* amorphous 10:1:1 indium-gallium-zinc oxide, O atom (bonded to 2 In, 1 Ga and 1 Zn; 3.88 Å from the defect) at interstitial H (charge -1; as H on metal; nearest metals In at 1.8 Å, Ga at 2.3 Å, In at 2.9 Å, In at 2.9 Å and In at 3.7 Å): DFT-r2SCAN (remark: not checked against measurements; a learned potential made the glass; usually not the lowest form at this charge; without the cell's charged background, about 0.2 eV higher per unit of positive charge; with the core hole its sign may differ) initial-state ΔBE(O 1s) vs. the O mean in the defect-free film -0.30 eV, ΔEB(O 1s, initial state) with respect to the same site in the defect-free cell -0.03 eV